Computed values

| Crystal | Theory | Result | experimental value |
|---|---|---|---|
| Mg(0001) [P63/mmc]/RbLaS2(0001) [R-3m], lattice match 2 | r²SCAN+rVV10 | shortest film–substrate distance 3.94 Å; interface dipole Δ 1.47 eV | - |
| GaSe(0001) [P63/mmc] on a Si(100) [Fd-3m] substrate, lattice match 3 | r²SCAN+rVV10 with HSE06 band edges | hole barrier from GaSe into Si -0.532 eV; electron barrier from Si into GaSe 0.146 eV | the interface of Si with GaSe: valence band offset 0.74 eV (in size), conduction band offset 0.2 eV (GaSe's edge is the higher, amorphous Si on cleaved GaSe, photoemission) |
| Sr2NBr(10-14) [R-3m] on a Cu2ZnSiS4(010) [Pmn21] substrate | r²SCAN+rVV10 with HSE06 band edges | hole barrier from Sr2NBr into Cu2ZnSiS4 0.680 eV; electron barrier from Cu2ZnSiS4 into Sr2NBr 0.858 eV | - |
| Lu2WO6(001) [P2/c]/MgTiO3(10-14) [R-3] | r²SCAN+rVV10 | W_sep 2.16 J/m2; shortest film–substrate distance 1.89 Å; interface dipole Δ -0.350 eV | - |